compound	symmetry	theory	static dielectric constant κ
CaAg5SbO6	P-31c	r2SCAN meta-GGA	11
YAs3O9	Cc	r2SCAN meta-GGA	7
Ag2BeGeSe4	I-4	r2SCAN meta-GGA	11
praseodymium oxyselenide	P-3m1	r2SCAN meta-GGA	14